{"compound": "Pd3Cd", "space_group": "P63/mmc", "method": "HSE06", "calculated energy band gap [eV]": 0.0}